First-principles data

Q: What does HSE06 give for Ba3Al3N5 [P-1]?
A: The theoretical direct band gap is 2.94 eV.